First-principles data

marrite (AgPbAsS3), (001) face, 7.3 Å thin film by HISS+SOC => conduction band minimum below the vacuum level 3.7 eV